The (0001) surface of Cu3Sn [P63/mmc] (4.3 Å film) was studied in LDA (VWN), where its density of electronic states g(E) within roughly 0.2 eV on either side of the Fermi level equals 0.487 states/eV per atom. The (100) surface of BaPbSn₂O₆ [I-42m, #121] (5.8 Å thick layer) was studied in PBEsol (remark: doubtful: it includes the strain energy of another functional's geometry), where its surface energy per unit area equals 0.85 J/m². Within WC, the (100) surface of HfVO4 [P-421m] (4.7 Å film) is found to have a total magnetic moment per atom of 0.17 μB per atom. A Zr-for-Nb substitution in Ba₄Nb₂O₉ [P6₃/m, #176] (1-in-4 replacement) was studied in PBEsol, where its lattice constant a equals 6.102 Å, its length of lattice vector c equals 16.57 Å, its average bond length at the dopant site (3 nearest neighbors) equals 1.994 Å and its atomic volume change ΔΩ/Ω0 equals 1.349 %. Within LDA, a Se-for-Br substitution in VPBr [P6₃mc, #186] (1-in-8 replacement) is found to have a density of electronic states g(E) within roughly 0.4 eV on either side of the Fermi level of 0.693 states/eV per atom, a spin polarization near the Fermi level of 0.23 %, a total spin moment per cell of 2.16 Bohr magnetons and a max. atomic spin moment ms of 0.352 Bohr magnetons. Zn substituting for In (next to 9 In and 3 Sn) in Ag3In3Sn2 [P3m1] (1 in 12) was studied in LDA, where its density of electronic states g(E) within roughly 0.4 eV on either side of the Fermi level equals 0.390 states/eV per atom. B substituting for N (next to 3 Nb and 3 Zr) in HfZr2NbN4 [P-6m2] (1 in 16) was studied in PBE (remark: doubtful: it includes the strain energy of another functional's geometry), where its substitution energy equals 1.82 eV. Within HSE06, Sc2GaN3 [I4/mmm] is found to have a theoretical VBM–CBM gap of 1.49 eV.